[r2SCAN+U+rVV10] Mn2PdI6 in P-31m, no. 162: magnitude of the Mn spin magnetic moment with spin-orbit coupling = 4.62 μB, magnitude of the Pd spin magnetic moment with spin-orbit coupling = 0.93 μB